DFT results

rev-vdW-DF2 gives solid Zn(C11H25NPSe)2 (C11H25NPSe has SMILES CC(C)N=P([Se-])(C(C)(C)C)C(C)(C)C) (molecular crystal, space group P21) (remark: this method missed its lab check on differences between like compounds; probably too high, as the crystal has no thermal expansion or disorder) an entropy of sublimation at 298 K and 1 bar of 233 J/(mol K).
rev-vdW-DF2 gives solid Ga(acac)3 (molecular crystal, space group P21/c, 4 formula units per primitive cell, hypothetical packing copied from the Al analogue) (remark: this method missed its lab check on differences between like compounds; probably too high, as the crystal has no thermal expansion or disorder; a very soft mode may overstate the entropy and pressure) an entropy of sublimation at 298 K and 1 bar of 302 J/(mol K).
rev-vdW-DF2 predicts that solid Tl(Me)3 (molecular crystal, space group P-1) (remark: this method missed its lab check on differences between like compounds; probably too high, as the crystal has no thermal expansion or disorder) has an entropy of sublimation at 298 K and 1 bar of 183 J/(mol K).
rev-vdW-DF2 predicts that solid In(iPr-amd)2Cl (molecular crystal, space group C2/c, Z = 2 in the primitive cell) (remark: this method missed its lab check on differences between like compounds; probably too high, as the crystal has no thermal expansion or disorder) has an entropy of sublimation at 298 K and 1 bar of 266 J/(mol K).